Computed values

Formula, System, Theory, Remark, Thermochemical threshold at 0 K [eV]
the gas-phase dissociative ionization e⁻ + IrHF2 → IrF2⁺ + H + 2 e⁻, -, PBE0-D3(BJ)//ωB97X-D3(BJ), not checked against measurements, 13.18
gas-phase dissociative ionization e⁻ + Mo(NtBu)Me → MoMe + NtBu⁺ (rearranged) + 2 e⁻, -, ωB97M-V//ωB97X-D3(BJ), not checked against measurements, 10.12
the gas-phase dissociative electron attachment e⁻ + Mo(NtBu)H → Mo(NtBu)⁻ + H, -, B2GP-PLYP-D3(BJ)//ωB97X-D3(BJ), not checked against measurements; spin-contaminated, 2.29
gas-phase dissociative ionization e⁻ + Sb(NMe2)2 → Sb(NMe2)⁺ + NMe2 + 2 e⁻, -, r2SCAN-D4//ωB97X-D3(BJ), not checked against measurements, 8.73
electron-induced dipolar dissociation of gaseous IrO2(OH) into IrO2⁺ and OH⁻, -, B2GP-PLYP-D3(BJ)//ωB97X-D3(BJ), not checked against measurements, 12.11
gas-phase dissociative electron attachment e⁻ + MgCp(NHMe) → Mg(NHMe)⁻ + Cp, -, PBE0-D3(BJ)//ωB97X-D3(BJ), not checked against measurements, 2.40
the gas-phase dissociative ionization e⁻ + n-C6H14 → CH3CH2CHCH2CH2CH3 + H⁺ + 2 e⁻, parent molecule: hexane, CCSD(T)//ωB97X-D3(BJ), -, 17.80
dissociative ionization of gaseous Os(OH)2 by electron impact to give Os(OH) + OH⁺ + 2 e⁻, -, ωB97M-V//ωB97X-D3(BJ), not checked against measurements; a ground state's spin is unsure, 17.32